When ZrMn6Sn2Ge2As2 in P6/mmm, #191 is calculated with r2SCAN meta-GGA, the V/N is 16.6 Å³ per atom.

We ran r2SCAN meta-GGA on Gd3ZrAs4 in Pm-3m, #221 and found that its bulk modulus is 88 GPa.

We ran r2SCAN meta-GGA on alpha-divanadium pentoxide in Pmmn, #59 and found that its heat of formation is -2.47 eV atom⁻¹. As measured, V2O5 (Pmmn) has a formation enthalpy of -2.296 eV/atom (298.15 K).

We ran r2SCAN meta-GGA on RbNbWO6 in P3, #143 and found that its calculated density is 5.05 g cm⁻³ and its cohesive energy per atom is 6.14 eV atom⁻¹.